Simulation summary

PBEsol+DMFT run on Co5Cu (P-6m2, No. 187), (11-20) facet, 3.7 Å thick finished: largest local d moment surviving at long times in the paramagnet = 1.612 Bohr magnetons, largest equal-time local magnetic moment of any d shell = 1.878 Bohr magnetons, mass enhancement m*/m = 5.396
PBEsol+DMFT run on ScMn4P2 (P42/mnm), (001) surface, 9.1 Å film finished: largest local d moment surviving at long times in the paramagnet = 1.133 Bohr magnetons, largest equal-time local magnetic moment of any d shell = 2.350 Bohr magnetons, mass enhancement m*/m = 1.837
PBEsol+DMFT run on CuAuO2 (I4122, No. 98) finished: largest local d moment surviving at long times in the paramagnet = 0.000 Bohr magnetons, largest equal-time local magnetic moment of any d shell = 0.228 Bohr magnetons
PBEsol+DMFT run on Nb4CoAs (P4/mcc, No. 124), neutral vacancy on the Co sublattice (VCo), 24-atom simulation cell finished: largest local d moment surviving at long times in the paramagnet = 0.115 Bohr magnetons, largest equal-time local magnetic moment of any d shell = 1.748 Bohr magnetons
PBEsol+DMFT run on MnCoAl2 (Fm-3m, No. 225), neutral vacancy on the Co sublattice (VCo), 32-atom simulation cell finished: largest local d moment surviving at long times in the paramagnet = 2.237 Bohr magnetons, largest equal-time local magnetic moment of any d shell = 2.711 Bohr magnetons
PBEsol+DMFT run on B1 indium mononitride, Nb atom occupying an In lattice site (NbIn), 1/16 substitution finished: largest local d moment surviving at long times in the paramagnet = 0.920 Bohr magnetons, largest equal-time local magnetic moment of any d shell = 1.689 Bohr magnetons
PBEsol+DMFT run on Sr4Mn3ReSi4 (I-42m) finished: largest local d moment surviving at long times in the paramagnet = 3.331 Bohr magnetons, largest equal-time local magnetic moment of any d shell = 3.517 Bohr magnetons
PBEsol+DMFT run on CoNi4Cu (P4/mmm) finished: largest local d moment surviving at long times in the paramagnet = 1.066 Bohr magnetons, largest equal-time local magnetic moment of any d shell = 1.678 Bohr magnetons, mass enhancement m*/m = 2.348
PBEsol+DMFT run on Zr2CrZn (P4/mmm, No. 123) finished: largest local d moment surviving at long times in the paramagnet = 0.809 Bohr magnetons, largest equal-time local magnetic moment of any d shell = 2.119 Bohr magnetons, mass enhancement m*/m = 1.419
PBEsol+DMFT run on Pt2Ni12Si7 (P-6, No. 174), Co atom occupying a Ni lattice site (CoNi) (site 4 of 4), x_Co = 8.33% finished: largest local d moment surviving at long times in the paramagnet = 0.331 Bohr magnetons, largest equal-time local magnetic moment of any d shell = 1.421 Bohr magnetons
PBEsol+DMFT run on NiBiSe (P213), neutral Bi-on-Ni antisite, 24-atom cell finished: largest local d moment surviving at long times in the paramagnet = 0.100 Bohr magnetons, largest equal-time local magnetic moment of any d shell = 0.996 Bohr magnetons
PBEsol+DMFT run on MnZn6Ga6 (C2/m) finished: largest local d moment surviving at long times in the paramagnet = 2.420 Bohr magnetons, largest equal-time local magnetic moment of any d shell = 2.867 Bohr magnetons
PBEsol+DMFT run on Rb2VAs2 (Ibam), Ta substituting for V, 1 in 6 finished: largest local d moment surviving at long times in the paramagnet = 1.901 Bohr magnetons, largest equal-time local magnetic moment of any d shell = 2.447 Bohr magnetons
PBEsol+DMFT run on MnPt6Zn5 (Cmmm, No. 65), (010) facet, 6.0 Å thick (remark: not the ground state) finished: largest local d moment surviving at long times in the paramagnet = 3.850 Bohr magnetons, largest equal-time local magnetic moment of any d shell = 3.958 Bohr magnetons
PBEsol+DMFT run on InCrGaF6 (C2) finished: largest local d moment surviving at long times in the paramagnet = 3.941 Bohr magnetons, largest equal-time local magnetic moment of any d shell = 3.965 Bohr magnetons
PBEsol+DMFT run on MnPt5 (C2/m, No. 12) (remark: not the ground state) finished: largest local d moment surviving at long times in the paramagnet = 4.000 Bohr magnetons, largest equal-time local magnetic moment of any d shell = 4.098 Bohr magnetons